According to DFT (r2SCAN), cubic Rb₂OsTaO₆ (rubidium osmium tantalum oxide) (Fm-3m) has a ΔE_f of -2.09 eV per atom.
At the DFT (r2SCAN) level, orthorhombic Sm₃ReC (samarium rhenium carbide) (Pmmm) shows a calculated density of 8.62 g/cm³ and a DOS at E_F of 0.63 per eV per atom.
According to r2SCAN+rVV10, rhombohedral barium silicofluoride (R-3m) has a compression modulus of 68 GPa.
At the PBE0 level, rhombohedral calcium silicofluoride (R-3) shows a calculated smallest direct band-gap energy E_g,dir of 10.51 eV, a calculated density of 2.50 g/cm³ and an energy relative to competing phases of -68 meV/atom. When CaSiF6 (phase not stated) is measured, the density is 2.66 g/cm³ (291 K).
At the DFT (PBE) level, orthorhombic VMnB₈ (vanadium manganese boride) (P2₁2₁2) shows a mean atomic volume of 7.5 Å³/atom.
At the PBE force theorem level, rhombohedral NiTcO₃ (nickel technetium oxide) (R32) (transition: Néel) shows a force-theorem Weiss temperature of -671 K, a magnon bandwidth W (force theorem) of 304 meV and a spin-wave velocity c from force-theorem calculations of 94.0 km/s.
According to r2SCAN+D4, triclinic C4 N4 S1 (P-1) has a ΔE_f of 0.48 eV per atom.
According to r2SCAN+D4, rhombohedral diarsenic trioxide (R3m) has a calculated density of 3.65 g/cm³ and an energy relative to competing phases of 73 meV/atom. In the lab, As2O3 (cubic (arsenolite), Fd-3m) shows a density of 3890 kg/m³.
According to DFT (r2SCAN), monoclinic Na₂OsTaO₆ (sodium osmium tantalum oxide) (C2/m) has a ΔE_f of -2.16 eV per atom.
According to r2SCAN+rVV10, tetragonal ThZrI₈ (thorium zirconium iodide) (I-4) has a ΔE_f of -1.15 eV per atom.
At the the RPA on formation and cohesion (on PBEsol's orbitals) level, LaPtGe (I41md) shows a random-phase-approximation (RPA) formation energy of -1.08 eV per atom.
At the r2SCAN+D4 level, monoclinic GaWCl₆ (gallium tungsten chloride) (Pm) shows a calculated density of 3.63 g/cm³.